First-principles data

[r2SCAN] amorphous InGaZnO₄ generated with a cooling rate of 270 K/ps, Ga atom (bonded to 4 O; 3.41 Å from the defect) at an O vacancy (charge 0; the missing O was bonded to 1 In, 1 Ga and 2 Zn; nearest metals Ga at 1.5 Å, Zn at 1.8 Å, In at 2.3 Å, Zn at 2.6 Å and Ga at 3.4 Å) (remark: such values missed their lab check; a learned potential made the glass; the structure isn't a minimum in HSE06; includes a lasting rearrangement of the glass): gallium-71 quadrupolar coupling C_Q = 20.7 MHz, asymmetry ηQ of the quadrupole coupling tensor = 0.34